DFT results

Crystal & Theory & Remark & Result \\
\hline
a single Ru adatom at an A step (with a square microfacet) of Cu(111) & transition-state theory on r2SCAN+rVV10 & this method missed its lab check on barriers; the adatom is metastable, as it's lower once it enters or rearranges the surface; only a scale, as the barrier is under 3 kT & terrace hopping rate per path at 25 °C 2e+11 s⁻¹; terrace hopping rate per path at 100 °C 3e+11 s⁻¹; terrace hopping rate per path at 250 °C 4.7e+11 s⁻¹; terrace hopping rate per path at 400 °C 6.1e+11 s⁻¹ \\
single Ru adatom at the triangular-microfacet B-type step edge of Ru(0001), Mg-substituted at every third edge site & transition-state theory on PBEsol & the same calculation in r2SCAN+rVV10 missed its lab check on barriers; the adatom is metastable, as it's lower once it enters or rearranges the surface; functionals disagree on its spin; the added element's arrangement is assumed & terrace hopping rate per path at 25 °C 0.14 s⁻¹; terrace hopping rate per path at 100 °C 67 s⁻¹; terrace hopping rate per path at 250 °C 78000 s⁻¹; terrace hopping rate per path at 400 °C 3.9e+06 s⁻¹ \\
a single Ir adatom at an A step (with a square microfacet), with Ag in every second site of its edge, of Ir(111) & transition-state theory on RPBE with r2SCAN+rVV10's prefactor & the same calculation in r2SCAN+rVV10 missed its lab check on barriers; the adatom is metastable, as it's lower once it enters or rearranges the surface; the added element's arrangement is assumed & terrace hopping rate per path at 25 °C 330 s⁻¹; terrace hopping rate per path at 100 °C 33000 s⁻¹; terrace hopping rate per path at 250 °C 6.4e+06 s⁻¹; terrace hopping rate per path at 400 °C 1.2e+08 s⁻¹ \\
a single Rh adatom at an A step (with a square microfacet), with Sn in every second site of its edge, of Rh(111) & transition-state theory on RPBE with PBEsol's prefactor & the same calculation in r2SCAN+rVV10 missed its lab check on barriers; the added element's arrangement is assumed & terrace hopping rate per path at 25 °C 1.5e+10 s⁻¹; terrace hopping rate per path at 100 °C 4e+10 s⁻¹ \\